Simulation summary

* methylated amorphous SiO2 (a model of SiOCH), with 2.8 Si-CH3 and 1.4 OH per nm², carrying the product of O-H* + Mo(PhEt)2 → O-Mo(PhEt)(PhEt·H)*, reaction Mo(PhEt)(PhEt·H)* + H2 → MoH(PhEt)(PhEt·H)* + H* (with that H on an atom that held the fragment), surface cell area 1.45 nm², p = 10 Pa: transition-state theory on rev-vdW-DF2//r2SCAN+rVV10 (remark: not checked against measurements; a by-product's leaving isn't counted; a lower path may exist; a product has no bond to the surface, and might desorb; one patch of a glass that a learned potential made; other bonds change too; the precursor's own reaction is doubtful; the product can fall back, so it assumes a further step that takes 1 s; the slab may have a lower form; with estimated vibrations) log10 of the net rate per site in s⁻¹, ignoring competing reactions (150 °C) -10.7, log10 of the net rate per site in s⁻¹, ignoring competing reactions (250 °C) -10.5, log10 of the net rate per site in s⁻¹, ignoring competing reactions (350 °C) -10.7, log10 of the net rate per site in s⁻¹, ignoring competing reactions (450 °C) -10.9
* clean Mo(110), reaction Mo(CO)6 → Mo(CO)5* + CO* at a full inhibitor layer of iodoethane (bound by EtI → C2H5* + I*; 2.6 per nm²), less one molecule per cell,, surface cell area 1.54 nm², p = 10 Pa: transition-state theory on r2SCAN+rVV10 (remark: not checked against measurements; from a constrained structure, not a true saddle; other bonds change too; the inhibitors move aside, over an unknown barrier; the rate leaves out the wait in a deeper state, so may be far too fast; the top is only an upper limit; the top may be a constrained point on the way into the layer; with estimated vibrations) log10 of the net rate per site in s⁻¹, ignoring competing reactions (150 °C) 4.2, log10 of the net rate per site in s⁻¹, ignoring competing reactions (250 °C) 4.2, log10 of the net rate per site in s⁻¹, ignoring competing reactions (350 °C) 4.1
* clean W(110), reaction ZrCp(NMe2)3 → C11H22N3Zr* + H* (by C-H scission; ZrCp(NMe2)3 = (cyclopentadienyl)tris(dimethylamido)zirconium) at a full inhibitor layer of butanethiol (bound by BuSH → C4H9S* + ½ H2; 6.1 per nm²), less one molecule per cell,, surface cell area 1.48 nm², p = 10 Pa: transition-state theory on r2SCAN+rVV10 (remark: not checked against measurements; from a constrained structure, not a true saddle; the final products' energy is unknown; the reference layer relaxed to a lower form; with estimated vibrations) log10 of the net rate per site in s⁻¹, ignoring competing reactions (150 °C) -56.7, log10 of the net rate per site in s⁻¹, ignoring competing reactions (250 °C) -47.3, log10 of the net rate per site in s⁻¹, ignoring competing reactions (350 °C) -40.8
* hydroxylated (0001) surface of hexagonal La2O3 with 10.0 OH groups per nm², reaction Ru(tmm)(CO)3 → Ru(tmm)(CO)2* + CO (Ru(tmm)(CO)3 = tricarbonyl(trimethylenemethane)ruthenium) at a full inhibitor layer of butanethiol (bound by BuSH + OH* → C4H9S* + H2O; 5.8 per nm²), surface cell area 1.20 nm², p = 10 Pa: transition-state theory on rev-vdW-DF2//r2SCAN+rVV10 (remark: not checked against measurements; from a constrained structure, not a true saddle; the slab has a lower form; the surface has many forms, and lower ones may exist; with estimated vibrations) log10 of the rate constant of the reaction from the adsorbed state in s⁻¹ (250 °C) -68.5
* clean Ru(0001), bis(acetylacetonato)dicarbonylruthenium adsorbed on a full inhibitor layer of acetic acid (bound by AcOH → C2H3O2* + ½ H2; 7.6 per nm²), less one molecule per cell,, simulation cell cross-section 1.57 nm²: transition-state theory on optB88-vdW//r2SCAN+rVV10 (remark: not checked against measurements; with estimated vibrations) Arrhenius activation energy of molecular desorption (250 °C) 0.98 eV, log10 of the rate constant of molecular desorption in s⁻¹ (150 °C) 7.0, log10 of the rate constant of molecular desorption in s⁻¹ (250 °C) 9.2, log10 of the rate constant of molecular desorption in s⁻¹ (350 °C) 10.7
* amorphous TiO2 with 4.1 OH per nm², reaction Mo(C6H6)2 → Mo(C6H6)* + C6H6, 1.46 nm² cell: r2SCAN+rVV10 (remark: not checked against measurements; a structure isn't fully relaxed; one patch of a glass that a learned potential made) reaction energy (from the separated reactants to the adsorbed products) -0.54 eV, reaction energy (from the separated reactants to the separated products) 0.11 eV
* clean Cu(111), reaction [C3H3N2]* + Ru(tmm)(CO)3 → [C3H3N2]Ru(tmm)(CO)2* + CO (Ru(tmm)(CO)3 = tricarbonyl(trimethylenemethane)ruthenium) at a full inhibitor layer of imidazole (bound by imidazole → C3H3N2* + ½ H2; 6.1 per nm²), less one molecule per cell,, surface cell area 1.48 nm², p = 10 Pa: transition-state theory on optB88-vdW//r2SCAN+rVV10 (remark: not checked against measurements; a higher saddle may lie on the way; a spectator ligand has slipped on or left its metal; an unconfirmed saddle; with estimated vibrations) Arrhenius activation energy of the reaction from the adsorbed state (250 °C) 2.16 eV, log10 of the rate constant of the reaction from the adsorbed state in s⁻¹ (250 °C) -8.2, log10 of the reverse rate constant in s⁻¹ (250 °C) 3.9, log10 of the reaction probability per collision (250 °C) -20.0
* amorphous MoO3 surface bearing 4.1 OH groups per square nanometer, a model of the native oxide on Mo metal, reaction O-H* + HfCl4 → O-HfCl3* + HCl at a full inhibitor layer of ethanol (bound by EtOH + OH* → C2H5O* + H2O; 3.4 per nm²), less one molecule per cell,, simulation cell cross-section 1.46 nm²: r2SCAN+rVV10 (remark: not checked against measurements; one patch of a glass that a learned potential made) reaction energy (from the separated reactants to the separated products) -0.01 eV
* clean NiSi(010) (Pnma setting, b the shortest axis), reaction Ru(dmbd)(CO)3 → Ru(dmbd)(CO)2* + CO* (Ru(dmbd)(CO)3 = tricarbonyl(2,3-dimethylbutadiene)ruthenium), simulation cell cross-section 1.13 nm²: r2SCAN+rVV10 (remark: this method missed its lab check on barriers; the slab has a lower form) transition-state energy (relative to the separated reactants) -1.67 eV
* amorphous HfO2 film surface with an areal OH density of 6.7/nm², reaction O-[C3H9Si]* + InCp → O-In* + [C3H9Si]C5H5 (InCp = (cyclopentadienyl)indium) at a full inhibitor layer of (dimethylamino)trimethylsilane (bound by SiMe3(NMe2) + H* → SiC3H9* + C2H7N; 2.5 per nm²), less one molecule per cell,, surface cell area 1.19 nm², p = 10 Pa: transition-state theory on r2SCAN+rVV10 (remark: not checked against measurements; one patch of a glass that a learned potential made; with estimated vibrations) log10 of the net rate per site in s⁻¹, ignoring competing reactions (150 °C) -22.6, log10 of the net rate per site in s⁻¹, ignoring competing reactions (250 °C) -18.2, log10 of the net rate per site in s⁻¹, ignoring competing reactions (350 °C) -15.2
* amorphous Al2O3 film surface with an areal OH density of 7.2/nm², reaction C6H15Si* + H2 → C6H16Si + H* at a full inhibitor layer of butyl(dimethylamino)dimethylsilane (bound by SiMe2(nBu)(NMe2) + H* → SiC6H15* + C2H7N; 2.7 per nm²), surface cell area 1.11 nm², p = 10 Pa: transition-state theory on r2SCAN+rVV10 (remark: this method missed its lab check on layers' densities and losses; one patch of a glass that a learned potential made; the slab has a lower form; with estimated vibrations) log10 of the net rate per site in s⁻¹, ignoring competing reactions (150 °C) -24.3, log10 of the net rate per site in s⁻¹, ignoring competing reactions (250 °C) -19.2, log10 of the net rate per site in s⁻¹, ignoring competing reactions (350 °C) -15.8, log10 of the net rate per site in s⁻¹, ignoring competing reactions (450 °C) -13.2
* TiN(111) fully covered by F atoms sitting where the next N layer would be, tricarbonyl(2,3-dimethylbutadiene)ruthenium adsorbed, surface cell area 0.93 nm², p = 10 Pa: transition-state theory on rev-vdW-DF2//r2SCAN+rVV10 (remark: not checked against measurements) log10 of the equilibrium fractional coverage by the intact molecule, ignoring reactions (250 °C) -10.3